## non-crystalline SiO2 with 4.1 surface OH groups per square nanometer, Si2H6 adsorbed, in-plane cell area 1.45 nm²
transition-state theory on optB88-vdW//r2SCAN+rVV10 results
remark: not checked against measurements; one patch of a glass that a learned potential made; the slab has a lower form
Arrhenius activation energy of molecular desorption at 250 °C: 0.59 eV
log10 of the molecular desorption rate constant in s⁻¹ at 150 °C: 8.3
log10 of the molecular desorption rate constant in s⁻¹ at 250 °C: 9.7
log10 of the molecular desorption rate constant in s⁻¹ at 350 °C: 10.6
log10 of the molecular desorption rate constant in s⁻¹ at 450 °C: 11.2